Computed values

## triclinic MgMn₄O₆ (#2), Ru-for-Mn substitution (Ru(Mn)) (site 1 of 2), 1 in every 12 substituted
GGA-PBEsol results
net spin magnetisation per cell: 1 Bohr magnetons
maximum spin magnetic moment on a single atom: 3.649 Bohr magnetons

## tetragonal Cs₂AgYCl₆ (#139), Te-for-Cl substitution (Te(Cl)), 1 in every 18 substituted
GGA-PBEsol results
net spin magnetisation per cell: 1.001 Bohr magnetons
maximum spin magnetic moment on a single atom: 0.408 Bohr magnetons

## monoclinic GaAl₄P₄As (#8), neutral Al monovacancy (V(Al)) (site 4 of 4), 30 atoms per supercell
mBJ results
net spin magnetisation per cell: 3 Bohr magnetons
maximum spin magnetic moment on a single atom: 0.334 Bohr magnetons

## orthorhombic GeSi₃O₈ (#47), neutral Si monovacancy (V(Si)) (site 2 of 3), 36 atoms per supercell
GGA-PBE results
remark: doubtful: the moment doesn't fit the electron count, so bands are partly filled on this k-mesh
net spin magnetisation per cell: 1.589 Bohr magnetons
maximum spin magnetic moment on a single atom: 0.241 Bohr magnetons